First-principles data

At the rev-vdW-DF2 level, Ge in place of one N atom 4.8 Å below the N-terminated ε-TaN(10-11) surface shows a Ge height above the topmost atoms of the clean surface of -4.75 angstrom, an off-site relaxation distance of germanium of 0.14 angstrom, a nearest-neighbor Ge–Ta distance of 2.30 angstrom, an AIM atomic charge q_Ge of -0.90 e and a maximum host-atom displacement of 0.34 angstrom. According to rev-vdW-DF2, Ge in place of one Si atom in the top plane of the Si-terminated hexagonal MoSi2(10-11) surface has a Ge height above the topmost atoms of the clean surface of 0.18 angstrom, an off-site relaxation distance of germanium of 0.18 angstrom, a nearest-neighbor Ge–Si distance of 2.51 angstrom, a nearest-neighbor Ge–Mo distance of 2.75 angstrom, an AIM atomic charge q_Ge of -0.06 e and a maximum host-atom displacement of 0.05 angstrom. At the rev-vdW-DF2 level, the Rh(100) slab with a single Ge-for-Rh substitution at 3.7 Å depth shows a Ge height above the topmost atoms of the clean surface of -3.75 angstrom, an off-site relaxation distance of germanium of 0.01 angstrom, a nearest-neighbor Ge–Rh distance of 2.69 angstrom, an AIM atomic charge q_Ge of 0.46 e and a maximum host-atom displacement of 0.02 angstrom. According to rev-vdW-DF2, Ge substituting for one Ru atom 3.9 Å beneath the stepped Ru(101̄5) surface has a Ge height above the topmost atoms of the clean surface of -3.87 angstrom, an off-site relaxation distance of germanium of 0.02 angstrom, a nearest-neighbor Ge–Ru distance of 2.67 angstrom, an AIM atomic charge q_Ge of 0.24 e and a maximum host-atom displacement of 0.06 angstrom. According to rev-vdW-DF2, one Ge-for-Si substitution 3.0 Å deep in NiSi₂(111) with Si termination has a Ge height above the topmost atoms of the clean surface of -3.01 angstrom, an off-site relaxation distance of germanium of 0.03 angstrom, a nearest-neighbor Ge–Ni distance of 2.40 angstrom, a nearest-neighbor Ge–Si distance of 2.75 angstrom, an AIM atomic charge q_Ge of 0.22 e and a maximum host-atom displacement of 0.11 angstrom. According to rev-vdW-DF2, ferromagnetic Co(0001) with one Co atom at a depth of 1.9 Å replaced by Ge has a Ge height above the topmost atoms of the clean surface of -1.96 angstrom, an off-site relaxation distance of germanium of 0.02 angstrom, a nearest-neighbor Ge–Co distance of 2.48 angstrom, an AIM atomic charge q_Ge of 0.08 e, a change in the slab's magnetic moment of -3.2 μB and a maximum host-atom displacement of 0.06 angstrom. At the rev-vdW-DF2 level, Ni/Si-terminated NiSi(010) with one Si atom 5.0 Å below the surface replaced by Ge (unit cell with b < a < c) shows a Ge height above the topmost atoms of the clean surface of -4.96 angstrom, an off-site relaxation distance of germanium of 0.04 angstrom, a nearest-neighbor Ge–Ni distance of 2.33 angstrom, a nearest-neighbor Ge–Si distance of 2.71 angstrom, an AIM atomic charge q_Ge of 0.24 e and a maximum host-atom displacement of 0.09 angstrom. According to rev-vdW-DF2, Ge in place of one Ir atom 0.7 Å below the stepped Ir(211) surface has a Ge height above the topmost atoms of the clean surface of -0.53 angstrom, an off-site relaxation distance of germanium of 0.25 angstrom, a nearest-neighbor Ge–Ir distance of 2.63 angstrom, an AIM atomic charge q_Ge of 0.57 e and a maximum host-atom displacement of 0.11 angstrom. At the rev-vdW-DF2 level, Ge in place of one Si atom 1.9 Å below the Co/Si-terminated CoSi2(110) surface shows a Ge height above the topmost atoms of the clean surface of -1.85 angstrom, an off-site relaxation distance of germanium of 0.02 angstrom, a nearest-neighbor Ge–Co distance of 2.34 angstrom, a nearest-neighbor Ge–Si distance of 2.67 angstrom, an AIM atomic charge q_Ge of 0.23 e and a maximum host-atom displacement of 0.07 angstrom. At the rev-vdW-DF2 level, Ge in place of one Ti atom 1.8 Å below the Si-terminated C54-TiSi2(111) surface (axes a < b < c, Ge relaxes off the site) (remark: the clean surface is partly reconstructed) shows a Ge height above the topmost atoms of the clean surface of 0.55 angstrom, an off-site relaxation distance of germanium of 2.30 angstrom, a nearest-neighbor Ge–Si distance of 2.66 angstrom, an AIM atomic charge q_Ge of 0.10 e and a maximum host-atom displacement of 0.33 angstrom. At the rev-vdW-DF2 level, Ge in place of one Si atom 3.1 Å below the Ni-terminated δ-Ni2Si(100) surface (axes b < a < c) shows a Ge height above the topmost atoms of the clean surface of -3.07 angstrom, an off-site relaxation distance of germanium of 0.00 angstrom, a nearest-neighbor Ge–Ni distance of 2.34 angstrom, an AIM atomic charge q_Ge of 0.22 e and a maximum host-atom displacement of 0.07 angstrom. At the rev-vdW-DF2 level, one germanium atom incorporated on the niobium sublattice of NbSi₂ at 0.7 Å below the silicon-terminated (101̄2) face (relaxed Ge position: off-site) (remark: a host atom moved far off its site) shows a Ge height above the topmost atoms of the clean surface of -0.14 angstrom, an off-site relaxation distance of germanium of 1.18 angstrom, a nearest-neighbor Ge–Si distance of 2.63 angstrom, a nearest-neighbor Ge–Nb distance of 2.74 angstrom, an AIM atomic charge q_Ge of 0.03 e and a maximum host-atom displacement of 1.26 angstrom. According to rev-vdW-DF2, one germanium atom incorporated on the molybdenum sublattice of Mo₃Si at 0.6 Å below the silicon-terminated (110) face has a Ge height above the topmost atoms of the clean surface of -0.41 angstrom, an off-site relaxation distance of germanium of 0.28 angstrom, a nearest-neighbor Ge–Si distance of 2.62 angstrom, a nearest-neighbor Ge–Mo distance of 2.68 angstrom, an AIM atomic charge q_Ge of -0.02 e and a maximum host-atom displacement of 0.17 angstrom. According to rev-vdW-DF2, Ge-substituted Al₃Sc(111) (one Al replaced in the terminating Al/Sc plane) has a Ge height above the topmost atoms of the clean surface of -0.02 angstrom, an off-site relaxation distance of germanium of 0.02 angstrom, a nearest-neighbor Ge–Sc distance of 2.84 angstrom, a nearest-neighbor Ge–Al distance of 2.90 angstrom, an AIM atomic charge q_Ge of -1.04 e and a maximum host-atom displacement of 0.07 angstrom. According to rev-vdW-DF2, Ge in place of one Co atom 0.9 Å below the Co/Si-terminated CoSi(100) surface (Ge relaxes off the site) has a Ge height above the topmost atoms of the clean surface of 1.03 angstrom, an off-site relaxation distance of germanium of 1.90 angstrom, a nearest-neighbor Ge–Si distance of 2.47 angstrom, a nearest-neighbor Ge–Co distance of 2.58 angstrom, an AIM atomic charge q_Ge of 0.07 e and a maximum host-atom displacement of 0.18 angstrom. According to rev-vdW-DF2, Ge in place of one Al atom 4.2 Å below the Al/Ru-terminated RuAl(110) surface has a Ge height above the topmost atoms of the clean surface of -4.22 angstrom, an off-site relaxation distance of germanium of 0.00 angstrom, a nearest-neighbor Ge–Ru distance of 2.55 angstrom, a nearest-neighbor Ge–Al distance of 3.02 angstrom, an AIM atomic charge q_Ge of 0.27 e and a maximum host-atom displacement of 0.05 angstrom. At the rev-vdW-DF2 level, Ge in place of one Al atom 2.3 Å below the Al-terminated θ-CuAl2(001) surface shows a Ge height above the topmost atoms of the clean surface of -2.28 angstrom, an off-site relaxation distance of germanium of 0.04 angstrom, a nearest-neighbor Ge–Cu distance of 2.58 angstrom, a nearest-neighbor Ge–Al distance of 2.64 angstrom, an AIM atomic charge q_Ge of -0.62 e and a maximum host-atom displacement of 0.13 angstrom. According to rev-vdW-DF2, the Cu(110) slab with a single Ge-for-Cu substitution at 1.2 Å depth has a Ge height above the topmost atoms of the clean surface of -0.82 angstrom, an off-site relaxation distance of germanium of 0.34 angstrom, a nearest-neighbor Ge–Cu distance of 2.46 angstrom, an AIM atomic charge q_Ge of 0.04 e and a maximum host-atom displacement of 0.13 angstrom. At the rev-vdW-DF2 level, Ge in place of one W atom 1.2 Å below the Si-terminated tetragonal WSi2(112) surface (Ge relaxes off the site) (remark: a host atom moved far off its site; metastable, as the impurity lies lower away from the site) shows a Ge height above the topmost atoms of the clean surface of -0.23 angstrom, an off-site relaxation distance of germanium of 1.39 angstrom, a nearest-neighbor Ge–Si distance of 2.48 angstrom, an AIM atomic charge q_Ge of 0.00 e and a maximum host-atom displacement of 1.37 angstrom. According to rev-vdW-DF2, Al/Co-terminated CoAl(110) with one Co atom 2.1 Å below the surface replaced by Ge (remark: metastable, as a structure with a displaced host atom lies over 1 eV lower) has a Ge height above the topmost atoms of the clean surface of -1.70 angstrom, an off-site relaxation distance of germanium of 0.44 angstrom, a nearest-neighbor Ge–Co distance of 2.45 angstrom, a nearest-neighbor Ge–Al distance of 2.57 angstrom, an AIM atomic charge q_Ge of -0.90 e and a maximum host-atom displacement of 0.48 angstrom. According to rev-vdW-DF2, one germanium atom incorporated on the tantalum sublattice of TaSi₂ at 1.2 Å below the silicon-terminated (101̄2) face (relaxed Ge position: off-site) has a Ge height above the topmost atoms of the clean surface of 0.20 angstrom, an off-site relaxation distance of germanium of 2.16 angstrom, a nearest-neighbor Ge–Si distance of 2.39 angstrom, a nearest-neighbor Ge–Ta distance of 2.66 angstrom, an AIM atomic charge q_Ge of -0.10 e and a maximum host-atom displacement of 1.07 angstrom.